{"compound": "orthorhombic potassium gold selenide (KAuSe)", "space_group": "Cmcm, #63", "method": "HSE06@PBE", "calculated direct band gap [eV]": 2.985}
{"compound": "Sr3GeO5", "space_group": "P-43m", "system": "at 15 GPa", "method": "HSE06", "calculated direct band gap [eV]": 4.177}
{"compound": "β-SeO2", "space_group": "Pmc21", "system": "-0.8% biaxial strain in the (001) plane", "method": "optB88-vdW", "calculated direct band gap [eV]": 3.689}
{"compound": "Ruddlesden-Popper distrontium titanate", "method": "HSE06", "calculated direct band gap [eV]": 3.744}
{"compound": "triclinic NbTaGa2Ba2O10", "space_group": "P-1, #2", "system": "ε_biax = -1.2% in the (001) plane", "method": "DD-r²SCANH+SOC", "calculated direct band gap [eV]": 5.775}
{"compound": "trigonal dialuminum triselenide (Al2Se3)", "space_group": "P3m1, #156", "method": "rev-vdW-DF2", "calculated direct band gap [eV]": 1.851, "experimental value": "Al2Se3 (wurtzite, P63mc): band gap = 3.1 eV (298 K)"}
{"compound": "cubic lithium magnesium mercury phosphide (LiMgHgP)", "space_group": "F-43m, #216", "method": "r²SCAN+D3(BJ)", "calculated direct band gap [eV]": 0.376}
{"compound": "monoclinic TlSbF4", "space_group": "C2, #5", "system": "constrained to the TlAsF4 lattice", "method": "PBEsol", "calculated direct band gap [eV]": 3.830}